Calculated properties

According to r2SCAN meta-GGA, Nb6AuTe (space group No. 63) has a net magnetic moment μ of 0.00 μB/atom.